DFT results

compound & system & theory & remark & molecular adsorption energy (negative if bound) [eV] \\
\hline
a-TiO$_2$ with an OH site density of 4.1 sites/nm² & tetrakis(dimethylamido)titanium adsorbed on a full inhibitor layer of (dimethylamino)trimethylsilane (bound by SiMe3(NMe2) + H* → SiC3H9* + C2H7N; 3.4 per nm²), 1.46 nm² supercell & r2SCAN+rVV10 & not checked against measurements; one patch of a glass that a learned potential made & -0.63 \\